* amorphous Ga-Zn oxide (Ga:Zn = 1:1), 90 O atoms, defect-free, quenched sample 7: DFT (r2SCAN) (remark: not checked against measurements; a learned potential made the glass) atom-to-atom spread (1σ) of the initial-state O 1s shift 0.31 eV, minimum initial-state O 1s binding energy shift relative to the mean -0.74 eV, initial-state E_B,max − ⟨E_B⟩ for the O 1s level of these atoms 0.78 eV